DFT results

Q: What does PBEsol+D3(BJ) give for CaZnOS (P63mc)?
A: The atomic volume is 16.5 Å³ per atom.